First-principles data

We ran DFT-r2SCAN on rhombohedral O12RhY6 (R-3, #148) and found that its mean Bader charge (Y) is 2.23 e, its mean Bader charge (Rh) is 2.02 e and its mean Bader charge (O) is -1.28 e.
We ran r2SCAN+rVV10 on orthorhombic C10H10BCl2F4Mo (Pmmn, #59) and found that its mean Bader charge (Mo) is 1.70 e, its mean Bader charge (B) is 2.52 e, its mean Bader charge (C) is -0.13 e, its mean Bader charge (H) is 0.16 e, its mean Bader charge (Cl) is -0.55 e and its mean Bader charge (F) is -0.87 e.